Calculations on a Hg substitutional on Cd (Hg_{Cd}) in Cd3Zn4Se7 (R3, No. 146) (site fraction 1/6) with AM05 (remark: doubtful: it includes the strain energy of another functional's geometry) yield an energy of substitution of 0.73 eV.

Calculations on a neutral B vacancy (site 2 of 4) in GaB4P4Sb (Imm2) (50-atom cell) with r2SCAN yield a density of states within about 0.4 eV of the Fermi energy of 0.072 states/eV per atom.

Calculations on a Tl substitutional on In (Tl_{In}) (next to 4 P) in AgIn3P2Se2 (P-4m2, No. 115) (site fraction 1/12) with optB88-vdW (remark: doubtful: it includes the strain energy of another functional's geometry) yield an energy of substitution of 0.97 eV.

With HSE06, we obtain for the (1 0 1) face of V8Au (I4/mmm, No. 139) (film thickness 11.6 Å) (remark: doubtful: it includes the strain energy of another functional's geometry) a surface formation energy of 2.62 J/m².

With PBEsol, we obtain for AgCuIn2Te4 (I-42m, No. 121) an elastic stiffness c44 of 23.85 GPa, a ν_VRH of 0.341, a longitudinal acoustic velocity (polycrystalline average) of 3.414 km s⁻¹, a v_t (polycrystal) of 1.678 km s⁻¹ and a Debye temperature from elastic constants of 178.1 K.

With HSE06, we obtain for the (1 1 0) face of PtNi4Cu4 (I4/mmm, No. 139) (film thickness 10.7 Å) a workfunction of 4.76 eV.

Calculations on LaY3Zr4O14 (R-3m, No. 166) with r2SCAN (remark: doubtful) yield a m_h* (harmonic average over directions) of 0.906 m_e.

With BEEF-vdW, we obtain for a neutral H interstitial defect (H_{i}) in Zr3Ni4Ge2Si2 (C2/m, No. 12) (calculated in a cell of 33 atoms) a density of states within about 0.4 eV of the Fermi energy of 0.418 states/eV per atom.

With rev-vdW-DF2, we obtain for Mg3Ag2Ga9 (Immm, No. 71) a density of states within about 0.4 eV of the Fermi energy of 0.297 states/eV per atom.

With HSE06, we obtain for the (1 1 0) face of Ti3FeRh2 (P4/mmm, No. 123) (film thickness 6.2 Å) a computed energy band gap of 0.00 eV.

With PET-OMat-S (machine-learned potential), we obtain for Cr3Al4 (I4/mmm, No. 139) (remark: without LO-TO splitting) a highest-frequency Γ mode without LO–TO splitting of 396 cm-1.

With PET-OMat-S (machine-learned potential), we obtain for a Sr substitutional on Yb (Sr_{Yb}) in C14 YbOs2 (site fraction 1/12) an energy of substitution of 2.41 eV.

Calculations on Sr2NiAuAl4 (Pm, No. 6) with HSE06 yield a density of states within about 0.4 eV of the Fermi energy of 0.364 states/eV per atom.

Calculations on the (100) surface of K2MgGeSe4 (I-42m) (11.9 Å film) with WC yield an electron affinity χ of 3.50 eV.

With PBEsol, we obtain for CsLiZrF6 (P312, No. 149) a m_h* (harmonic average over directions) of 2.389 m_e, a G_H of 10.06 GPa, a VRH Young's modulus of 26.40 GPa, an elastic stiffness c11 of 41.46 GPa and an elastic stiffness c12 of 18.86 GPa.

Calculations on NaBeP (P4/nmm, No. 129) with PET-OMat-S (machine-learned potential) yield a lowest ω_opt(Γ) (< 0 if imaginary) of 149.3 cm-1.